Calculated properties

compound  space group  method  average volume per atom [A^3/atom]
Mg₆IrPd₂  P-3m1, No. 164  DFT (r2SCAN)  17.1
AgCu₂Al₂In₂  Amm2, No. 38  hybrid DFT (HSE06)  17.7
Ta₂V₆Pd  Immm, No. 71  DFT (PBEsol)  14.1
AgScO₂  C2/m, No. 12  DFT (r2SCAN)  13.9
MoPt₃Cu₂  P4/mmm, No. 123  SevenNet-0 (machine-learned potential)  14.4
YLu3W4N12  C2  SevenNet-l3i5 (machine-learned potential)  15.5
Au₄Ag₃Sn₂  C2/m, No. 12  DFT (r2SCAN)  18.8
In12C2PN3  P1  PET-MAD-S 1.6 (machine-learned potential)  18.4